{"compound": "a-In-Zn-O (cation ratio In:Zn = 5:1)", "system": "In atom (bonded to 5 O at 2.06 to 2.25 Å), defect-free, quenched sample 4", "method": "r2SCAN", "remark": "such values missed their lab check, which had only other elements; a learned potential made the glass", "quadrupole coupling C_Q of ¹¹⁵In [MHz]": -235, "field-gradient asymmetry η": 0.40}
{"compound": "a-In-Ga-O (cation ratio In:Ga = 2:1)", "system": "In atom (bonded to 5 O at 2.03 to 2.22 Å), defect-free, quenched sample 6", "method": "HSE06 on r2SCAN geometries", "remark": "such values missed their lab check, which had only other elements; a learned potential made the glass", "quadrupole coupling C_Q of ¹¹⁵In [MHz]": -215}